an O vacancy decorated with 2 H atoms in the interfacial region of Al2O3 on GaN(0001) (interface 1 between GaN (Ga face, (0001)) and amorphous Al2O3, 4.8 Å into the Al2O3) was studied in HSE (remark: one site in one model; shallow levels aren't counted; the passivant doesn't stay bonded at the defect; a nearby site is lower; a lower state of another sort isn't counted), where its equilibrium charge state with E_F = E_VBM of GaN equals 4 e and its stable charge state for the Fermi level at the GaN conduction band minimum equals 0.00 e.
Within PBEsol on rescaled r2SCAN geometries, a substrate-free layer, 1.28 nm thick, parallel to the (100) plane of nickel monosilicide (NiSi) (Pnma, orthorhombic) (20-atomic-layer slab, both surfaces Si-terminated, unrelaxed spacing of 0.87 Å to the subsurface Ni layer, ordered H adlayer (5.4 atoms/nm²) on the top surface, T = 300 K, transport along [010]) (remark: not checked against measurements) is found to have a Sharvin conductance per unit width with E_F shifted by -0.2 eV of 8.84 G₀/nm, a Sharvin conductance per unit width with E_F shifted by -0.1 eV of 8.04 G₀/nm, a Sharvin conductance per unit width with E_F shifted by +0.1 eV of 8.46 G₀/nm and a Sharvin conductance per unit width with E_F shifted by +0.2 eV of 8.77 G₀/nm.
O abstraction from HCHO* forming CH2* and O* on Rh(111) functionalized with 1.9 acac per nm² (1.57 nm² cell, acac: acetylacetonate) was studied in r2SCAN+rVV10//rev-vdW-DF2 (remark: the same calculation in rev-vdW-DF2 missed its lab check on clean surfaces' barriers; the slab's lower magnetic state isn't used; the clean surface's cell may differ in width), where its E_TS(covered) − E_TS(clean), both relative to the gas phase equals 0.05 eV.
P-doped CdTe (F-43m, 4.5×10²⁰ cm⁻³, 3.12% of Te sites substituted) (neutral dopants in a periodic supercell, lattice constants fixed at the undoped r2SCAN+rVV10 values, without SOC) was studied in LAK on r2SCAN geometries (remark: the same calculation in HSE06 missed its lab check), where its absorption-edge blueshift of the pristine host in the rigid-band approximation (RBA) at equivalent hole doping equals 0.250 eV, its rigid-band optical mass of the undoped host at the same hole density equals 0.619 mₑ and its unscreened free-carrier plasma energy from rigid emptying of the undoped host's valence bands to the same hole concentration equals 1.00 eV.
The N self-interstitial in wurtzite aluminium nitride (spin magnetic moments of 2 and 1 μB in charge states +1 and 0, respectively) was studied in HSE (remark: such energies were too low in their lab check), where its vertical emission energy for radiative capture of an electron by the defect in charge state +1 equals 2.16 eV, its vertical optical ionization energy, electron to the conduction band, initial charge state 0 equals 4.69 eV, its classical (Franck-Condon) emission energy for radiative hole capture at charge 0 equals 0.90 eV and its vertical excitation energy from the VBM to the defect level, initial charge state +1 equals 3.44 eV.
Within HSE06 on r2SCAN geometries, the recoil ejection of HfF from the surface of a-HfO2 with F (reconstructed) (outward normal recoil direction for the entire HfF unit, held by 2 Hf-O and 3 Hf-F bonds to the surface, Hf 1.90 Å below the uppermost atom, 1.19 nm² slab at 0 K) (remark: not checked against measurements; a learned potential made the glass) is found to have a single-point removal energy of neutral HfF with no geometry optimization of 20.33 eV.
A C atom (in C10H14CuO4; bonded to 3 H and C; one of 4 alike) of the adsorbed product of the step Cu(acac)2 → Cu(acac)* + acac* on adsorbate-free Cu (111) facet (surface coverage 1.14 nm⁻²) was studied in RPBE ΔSCF on r2SCAN+rVV10 geometries (remark: not checked against measurements; the product may have lower forms; the hole is probably overscreened in this small cell), where its shift in C 1s core ionisation energy (binding energy plus adsorbate-free surface work function) relative to carbon attached to 4 H in CH4 gas equals -1.37 eV.
the formation of HCO* and H* from HCHO* on the Mo(110) slab with Cp preadsorbed at a surface density of 2.3 nm⁻² (simulation cell of 1.75 nm² in the surface plane) was studied in r2SCAN+rVV10//rev-vdW-DF2 (remark: not checked against measurements), where its reaction energy at infinite separation of the adsorbed species equals -0.49 eV.
Within LAK on r2SCAN geometries, an O atom (bonded to 3 Ga at 1.82 to 1.89 Å) (the higher in coupling of 2 such) in amorphous In-Ga-O with In:Ga = 1:5 (no defects, quench #8) (remark: such values missed their lab check; a learned potential made the glass) is found to have a ¹⁷O QCC (C_Q) of 5.70 MHz.
Within PW6B95-D3(BJ)//ωB97X-D3(BJ), the gas-phase conversion of In(CH3)3 to In(CH3)2(PH2) via protonolysis by PH3 with release of CH4 is found to have a heat of reaction ΔH at 298 K of -82.9 kJ/mol.
Within r2SCAN+rVV10, a loss peak (mostly the O-H stretch of hydrogen-bonded OH bonded to two Al) in the infrared difference spectrum (after less before, reacting groups only, field normal to the surface, 20 cm-1 line width) of the step O-H* + (O)2MoF4* → (O)3MoF3* + HF (earlier: MoF6 binds at O-H and loses F as HF, then the grafted group loses F as HF to another O-H) on hydroxylated α-Al2O3(0001), with 15.3 bridging OH per nm² (1.4 nm² cell) (remark: such values missed their lab check in r2SCAN+rVV10; the product may have lower forms) is found to have a harmonic normal-mode frequency of 3661 cm-1.
Within r2SCAN+rVV10, a gain peak (mostly the symmetric stretch of H bonded to B and Ge) in the infrared difference spectrum (after less before, reacting groups only, field normal to the surface, 20 cm-1 line width) of the step B2H6(g) → BH3* + BH3(g) (at the two atoms of one dimer (bare Ge and bare Ge)) on (001) face of germanium (2×1 structure, rest of the surface covered with H) (lateral cell size 2.6 nm²) (remark: not checked against measurements; the product may have lower forms) is found to have a height-matched single-line IR intensity gained per simulation cell of 7.9 km/mol.